{"compound": "MgC₄O₄", "space_group": "C2/m, No. 12", "method": "r2SCAN", "theoretical density [g cm⁻³]": 2.31, "energy of cohesion [eV per atom]": 5.91}
{"compound": "Rb₆(TeO₃)TeF₂", "space_group": "P3m1, No. 156", "method": "r2SCAN", "theoretical density [g cm⁻³]": 3.87, "decomposition energy ΔE_d (compound minus competing phases) [meV per atom]": 57, "energy of cohesion [eV per atom]": 3.35}
{"compound": "CaAgP", "space_group": "P-62m", "method": "r2SCAN", "theoretical density [g cm⁻³]": 4.98, "decomposition energy ΔE_d (compound minus competing phases) [meV per atom]": -21, "energy of cohesion [eV per atom]": 3.66, "total DOS at the Fermi energy [per eV per atom]": 0.00}
{"compound": "Nb₃SBr₇", "space_group": "P3m1, No. 156", "method": "r2SCAN+rVV10", "theoretical density [g cm⁻³]": 5.22, "decomposition energy ΔE_d (compound minus competing phases) [meV per atom]": -52, "energy of cohesion [eV per atom]": 4.27}
{"compound": "Th₄AlSn", "space_group": "I422, No. 97", "method": "r2SCAN", "theoretical density [g cm⁻³]": 9.93, "decomposition energy ΔE_d (compound minus competing phases) [meV per atom]": 8, "energy of cohesion [eV per atom]": 5.48, "total DOS at the Fermi energy [per eV per atom]": 0.99}
{"compound": "Ba₂HfTiO₆", "space_group": "Fm3̄m, No. 225", "method": "PBEsol", "theoretical density [g cm⁻³]": 7.40}
{"compound": "Hg6(PF6)Te4F3", "space_group": "R-3", "method": "r2SCAN", "theoretical density [g cm⁻³]": 5.71, "decomposition energy ΔE_d (compound minus competing phases) [meV per atom]": -8, "energy of cohesion [eV per atom]": 2.66}
{"compound": "WO", "space_group": "Pm3̄m, No. 221", "method": "r2SCAN", "theoretical density [g cm⁻³]": 14.26, "decomposition energy ΔE_d (compound minus competing phases) [meV per atom]": 458, "energy of cohesion [eV per atom]": 6.52, "total DOS at the Fermi energy [per eV per atom]": 0.71}
{"compound": "ZrTeCl₂", "space_group": "Imm2, No. 44", "method": "r2SCAN+D4", "theoretical density [g cm⁻³]": 4.02, "total DOS at the Fermi energy [per eV per atom]": 0.284}
{"compound": "Yb₄MgRh₆Sb₆", "space_group": "Im3̄m, No. 229", "method": "r2SCAN", "theoretical density [g cm⁻³]": 9.86, "decomposition energy ΔE_d (compound minus competing phases) [meV per atom]": 26, "energy of cohesion [eV per atom]": 4.26, "total DOS at the Fermi energy [per eV per atom]": 1.11}
{"compound": "LiBH₃", "space_group": "C2/c, No. 15", "method": "r2SCAN", "theoretical density [g cm⁻³]": 0.94, "decomposition energy ΔE_d (compound minus competing phases) [meV per atom]": 17, "energy of cohesion [eV per atom]": 3.32}
{"compound": "B2 ReAl", "method": "r2SCAN", "theoretical density [g cm⁻³]": 12.60, "energy of cohesion [eV per atom]": 5.57, "total DOS at the Fermi energy [per eV per atom]": 1.033}
{"compound": "BiHg₂BeF₇", "space_group": "P1, No. 1", "method": "r2SCAN", "theoretical density [g cm⁻³]": 7.40, "decomposition energy ΔE_d (compound minus competing phases) [meV per atom]": 28, "energy of cohesion [eV per atom]": 3.57}
{"compound": "Zn₃WN₄", "space_group": "P4̄3m, No. 215", "method": "r2SCAN", "theoretical density [g cm⁻³]": 7.47, "decomposition energy ΔE_d (compound minus competing phases) [meV per atom]": 28, "energy of cohesion [eV per atom]": 4.33}
{"compound": "Pd₂CuZn", "space_group": "P4/mmm, No. 123", "method": "r2SCAN", "theoretical density [g cm⁻³]": 10.50, "energy of cohesion [eV per atom]": 3.80, "total DOS at the Fermi energy [per eV per atom]": 0.177}
{"compound": "NaGeAs", "space_group": "P63mc", "method": "r2SCAN", "theoretical density [g cm⁻³]": 4.03, "energy of cohesion [eV per atom]": 2.96}
{"compound": "BiSiO₂N", "space_group": "P4mm, No. 99", "method": "r2SCAN", "theoretical density [g cm⁻³]": 8.26, "decomposition energy ΔE_d (compound minus competing phases) [meV per atom]": 540, "energy of cohesion [eV per atom]": 4.74}
{"compound": "Sr₃GaSb₃", "space_group": "C2/m, No. 12", "experimental value": "Sr3GaSb3 (P21/c): density = 4.92 g/cm³ (theoretical density from unit cell)", "method": "r2SCAN", "theoretical density [g cm⁻³]": 4.83, "decomposition energy ΔE_d (compound minus competing phases) [meV per atom]": 38, "energy of cohesion [eV per atom]": 3.30}
{"compound": "Ra₂TiSnO₆", "space_group": "P6₃mc, No. 186", "method": "r2SCAN", "theoretical density [g cm⁻³]": 7.94, "decomposition energy ΔE_d (compound minus competing phases) [meV per atom]": 21, "energy of cohesion [eV per atom]": 5.60}
{"compound": "Tl₈B₂Se₆BrCl", "space_group": "Cm, No. 8", "method": "r2SCAN", "theoretical density [g cm⁻³]": 6.83, "decomposition energy ΔE_d (compound minus competing phases) [meV per atom]": 30, "energy of cohesion [eV per atom]": 3.12}
{"compound": "CaCdPb₂", "space_group": "P4/mmm, No. 123", "method": "r2SCAN", "theoretical density [g cm⁻³]": 8.52, "decomposition energy ΔE_d (compound minus competing phases) [meV per atom]": 36, "energy of cohesion [eV per atom]": 2.56, "total DOS at the Fermi energy [per eV per atom]": 0.37}
{"compound": "RbBr₂Cl", "space_group": "R3m, No. 160", "method": "r2SCAN", "theoretical density [g cm⁻³]": 3.52, "decomposition energy ΔE_d (compound minus competing phases) [meV per atom]": 29, "energy of cohesion [eV per atom]": 2.30}
{"compound": "Nb₂CP MAX phase", "experimental value": "density = 7.09 g/cm³ (theoretical density from lattice parameters)", "method": "r2SCAN+rVV10", "theoretical density [g cm⁻³]": 6.99, "decomposition energy ΔE_d (compound minus competing phases) [meV per atom]": -16, "energy of cohesion [eV per atom]": 7.11, "total DOS at the Fermi energy [per eV per atom]": 0.32}
{"compound": "Th₃Si₄", "space_group": "P4̄m2, No. 115", "method": "r2SCAN", "theoretical density [g cm⁻³]": 8.44, "energy of cohesion [eV per atom]": 5.88, "total DOS at the Fermi energy [per eV per atom]": 0.709}
{"compound": "NiPd2Te6", "space_group": "P-3m1", "method": "r2SCAN+rVV10", "theoretical density [g cm⁻³]": 8.02, "decomposition energy ΔE_d (compound minus competing phases) [meV per atom]": 12, "energy of cohesion [eV per atom]": 3.50, "total DOS at the Fermi energy [per eV per atom]": 0.48}
{"compound": "Na₂Zn₂O₃", "space_group": "C2/m, No. 12", "method": "r2SCAN", "theoretical density [g cm⁻³]": 4.14, "decomposition energy ΔE_d (compound minus competing phases) [meV per atom]": 23, "energy of cohesion [eV per atom]": 3.51}
{"compound": "rhombohedral GeSe", "experimental value": "GeSe (Pnma): cohesive energy = 642 kJ/mol (heats of formation); GeSe (orthorhombic, Pnma): density = 5.52 g/cm³", "method": "r2SCAN+rVV10", "theoretical density [g cm⁻³]": 5.49, "decomposition energy ΔE_d (compound minus competing phases) [meV per atom]": 53, "energy of cohesion [eV per atom]": 3.57}
{"compound": "Ba2CdP2", "space_group": "Cmc21", "method": "r2SCAN+rVV10", "theoretical density [g cm⁻³]": 4.93, "decomposition energy ΔE_d (compound minus competing phases) [meV per atom]": -48, "energy of cohesion [eV per atom]": 3.66}
{"compound": "Li₄ZnP₂", "space_group": "R3m, No. 160", "method": "r2SCAN", "theoretical density [g cm⁻³]": 2.61, "decomposition energy ΔE_d (compound minus competing phases) [meV per atom]": 26, "energy of cohesion [eV per atom]": 2.79}
{"compound": "Tl₃Ag₂Te₆", "space_group": "I4/mmm, No. 139", "method": "PBEsol", "theoretical density [g cm⁻³]": 7.92, "total DOS at the Fermi energy [per eV per atom]": 0.39}
{"compound": "BaTiF₆", "space_group": "R3̄m, No. 166", "method": "r2SCAN", "theoretical density [g cm⁻³]": 4.34, "decomposition energy ΔE_d (compound minus competing phases) [meV per atom]": -96, "energy of cohesion [eV per atom]": 5.47}
{"compound": "Ca₄TiN₄", "space_group": "P1̄, No. 2", "method": "PBEsol", "theoretical density [g cm⁻³]": 3.18}